Calculated properties

Q: What does r²SCAN give for Pt substituting for Pd (next to 4 Cu, 5 Pd and 3 Y) in Y2Pd5Cu5 in Pmmm (1 in 10)?
A: The lattice parameter a is 4.320 Å, the b-axis length is 5.001 Å, the unit-cell edge length c is 8.927 Å, the average distance from the dopant site to its 12 nearest neighbors is 2.788 Å and the change in average atomic volume is 0.164 %.

Q: What does PBEsol give for Cl substituting for O (3-fold site) in Ni5O8 in R-3m (1 in 16) (remark: doubtful)?
A: The lattice parameter a is 5.695 Å, the unit-cell edge length c is 14.07 Å, the average distance from the dopant site to its 3 nearest neighbors is 2.287 Å and the change in average atomic volume is 1.996 %.